Computed values

monoclinic hafnium oxide, complex formed by oxygen-site sulfur and hafnium-site tungsten, charge +1, spin 1/2, on the O site with 4 Hf at a mean 2.20 Å, about C1 symmetry by DD-PBE0 on HSE06 geometries -> net spin on all the Hf atoms 0.04 electrons, net spin on all the O atoms 0.19 electrons, net spin on all the S atoms 0.03 electrons, net spin on all the W atoms 0.73 electrons